{"formula": "Ca4Mg3", "sg": "I4/mmm", "xc": "r2SCAN", "lattice parameter a [Å]": 3.852, "c [Å]": 31.50, "ρ [g cm⁻³]": 1.658, "mean nearest-neighbor separation [Å]": 3.350, "mean separation ⟨d⟩ between magnesium and its 12 closest neighbors [Å]": 3.498}
{"formula": "trigonal ScMn₃Ni₈", "sg": "P3m1, #156", "xc": "PBEsol+DMFT", "max. long-lived d moment (PM state) [μ_B]": 3.738, "max. d-shell μ_inst [μ_B]": 3.856}